Simulation summary

1. low-density a-InGaZnO4 model with ρ = 5.24 g·cm⁻³, O atom (bonded to 3 In at 2.07 to 2.12 Å), defect-free, melt-quenched sample 1: r²SCAN with semicore states (remark: such values missed their lab check; a learned potential made the glass) quadrupole coupling C_Q of ¹⁷O 4.71 MHz